Calculated properties

When a surface Hf atom (bonded to 6 O, and to O of the adsorbate; 1.4 Å below the adsorbate-free surface's top heavy atom; one of 2 alike) beside reacted CF3COOH (split into C2F3O2 (on Hf) and H (on O)) on pristine monoclinic HfO2(-111) (coverage 0.76 per nm²) is calculated with r2SCAN+rVV10 (remark: other products may be lower), the shortest bond length Hf-O is 2.05 Å, the longest bond length Hf-O is 2.20 Å and the bond length Hf-O (to the adsorbate) is 2.19 Å.